Computed values

marcasite-type RuAs2 (Pnnm) by r²SCAN => atomisation energy per atom 4.46 eV atom⁻¹
BaCuTeF (P4/nmm) by r²SCAN => atomisation energy per atom 4.41 eV atom⁻¹
anatase TiO2 by r²SCAN => atomisation energy per atom 6.78 eV atom⁻¹ [observed: cohesive energy 6.5625 eV per atom (anatase, 0 K)]
TlHgCl3 (Pnma) by r²SCAN+rVV10 => atomisation energy per atom 2.43 eV atom⁻¹
TlTaS3 (Pnma) by r²SCAN+rVV10 => atomisation energy per atom 4.94 eV atom⁻¹
gamma'-Bi2MoO6 by r²SCAN => atomisation energy per atom 4.76 eV atom⁻¹
B1 YN, at the r²SCAN equilibrium geometry by RPA => atomisation energy per atom 6.44 eV atom⁻¹ [observed: cohesive energy 1197 kJ/mol, or 6.203 eV per atom (heats of formation)]
HfAg (P4/nmm) by r²SCAN => atomisation energy per atom 4.73 eV atom⁻¹
rock-salt KH by r²SCAN => atomisation energy per atom 1.89 eV atom⁻¹ [observed: cohesive energy 88 kcal/mol, or 1.91 eV per atom]
Zn2SiO4 (R-3) by r²SCAN => atomisation energy per atom 4.97 eV atom⁻¹
elpasolite Cs2NaBiCl6 by r²SCAN => atomisation energy per atom 3.13 eV atom⁻¹
iseite (Mn2Mo3O8) by r²SCAN => atomisation energy per atom 5.65 eV atom⁻¹
rock-salt SrO by r²SCAN => atomisation energy per atom 5.29 eV atom⁻¹ [observed: cohesive energy 1002 kJ/mol (atomization energy of the solid, per formula unit)]
gillespite (BaFeSi4O10) by r²SCAN => atomisation energy per atom 6.25 eV atom⁻¹
ScAu2 (I4/mmm) by r²SCAN => atomisation energy per atom 4.47 eV atom⁻¹
tetragonal CsAuBr3 perovskite by r²SCAN+rVV10 => atomisation energy per atom 2.83 eV atom⁻¹
CsGdCdSe3 (Cmcm) by r²SCAN => atomisation energy per atom 3.83 eV atom⁻¹
LuCoC2 (Amm2) by r²SCAN => atomisation energy per atom 6.44 eV atom⁻¹
Sb2O3 (Fd-3m) by r²SCAN => atomisation energy per atom 4.10 eV atom⁻¹ [observed: Sb2O3 (phase not stated): cohesive energy 4.0547 eV per atom (0 K)]
CdI2-type ZrSe2 by r²SCAN => atomisation energy per atom 5.16 eV atom⁻¹ [observed: cohesive energy 5.09 eV per atom (heats of formation)]
SrMgF4 (P21) by r²SCAN => atomisation energy per atom 5.18 eV atom⁻¹
HgF (I4/mmm) by r²SCAN => atomisation energy per atom 2.03 eV atom⁻¹
AuIn2 (Fm-3m) by r²SCAN => atomisation energy per atom 3.04 eV atom⁻¹
cubic BAs (F-43m) by r²SCAN => atomisation energy per atom 4.63 eV atom⁻¹
KEuPSe4 (P2_1/m) by r²SCAN+rVV10 => atomisation energy per atom 3.68 eV atom⁻¹
skutterudite IrSb3 by r²SCAN => atomisation energy per atom 4.09 eV atom⁻¹
Ba2HgS5 (Pnma) by r²SCAN => atomisation energy per atom 3.78 eV atom⁻¹
Na2Be4(B2O5)(BO3)2 (P1) by r²SCAN => atomisation energy per atom 6.19 eV atom⁻¹
MoPt2-type VPt2 (Immm) by r²SCAN => atomisation energy per atom 5.94 eV atom⁻¹
TeI4 (I4_1/amd) by r²SCAN => atomisation energy per atom 1.60 eV atom⁻¹
RbPb2Cl5 (P2_1/c) by r²SCAN => atomisation energy per atom 3.25 eV atom⁻¹
Ag2MoI4O14 (C2/c) by r²SCAN => atomisation energy per atom 3.31 eV atom⁻¹